Simulation summary

Within EAM (force field), the (100) surface of Fe2PdNi in I4/mmm (5.4 Å film) is found to have a surface energy of 1.68 J/m2.

Within DFT (LDA), Ge3Ga2Si31 in Fmm2 (middle pair) (remark: doubtful: it includes the strain energy of another functional's geometry) is found to have an interaction energy of the pair (negative for attraction) of 0.034 eV.

A neutral vacancy on the As sublattice (V_As) (4-fold site) in rhombohedral As₃Be₄Na in R-3m (supercell of 32 atoms) was studied in DFT-r2SCAN, where its mean outward shift of the defect site's first shell of neighbours equals -0.186 Å and its largest shift of a host atom equals 1.238 Å.

rhombohedral CMn₂Zn in R3m was studied in DFT-r2SCAN (remark: doubtful; without LO-TO splitting), where its highest zone-center phonon equals 626 cm-1.

The (10-10) face of trigonal F₆NiSn₂ in P-3 (10.1 Å thick layer) was studied in PBEsol+DMFT, where its computed band gap equals 4.83 eV.

Within HSE06+D3(BJ), Rh substituting for Pt (site 4 of 4) in Pt4SSe7 in P3m1 (1 in 12) is found to have a substitution energy of -0.68 eV.

Within DFT-PBEsol, a neutral vacancy on the Se sublattice (V_Se) (site 6 of 7) in trigonal Cd₄Se₇TeZn₄ in P3m1 (supercell size: 48 atoms, reference: pure elements) is found to have a formation energy of 3.42 eV.

Within rev-vdW-DF2, Pb substituting for Sn (Pb_Sn) (next to 2 Ge and 2 Si) in triclinic Ge₄SiSn in P1 (1/4 substitution) is found to have a density of states within about 0.4 eV of the Fermi level of 0.063 states/eV per atom.

The neutral Al self-interstitial (Alᵢ) in orthorhombic Al₄As₆Ga₃Sb in Imm2 (supercell of 28 atoms) was studied in DFT-r2SCAN, where its computed gap between filled and empty levels equals 0.000 eV.

Within DFT-r2SCAN, Ti4Ni4Ge3Si5 in Pm is found to have a density of states within about 0.4 eV of the Fermi level of 0.594 states/eV per atom.

Within DFT-r2SCAN, Sb substituting for Te (Sb_Te) (site 1 of 2) in monoclinic Sn₂SrTe₃ in C2/m (1/15 substitution) (remark: doubtful: the cells may differ in a second way, such as a distortion that only some of them made, so their differences needn't come from the stated change) is found to have a lattice constant a of 8.015 Å, a lattice constant b of 13.84 Å, a lattice constant c of 4.575 Å, a mean distance from the doped site to its 6 nearest neighbours of 3.181 Å and a change in volume per atom of 0.840 %.

Within r²SCAN+rVV10, NiCu2Sn4 in R-3m is found to have a formation energy of -0.03 eV/atom.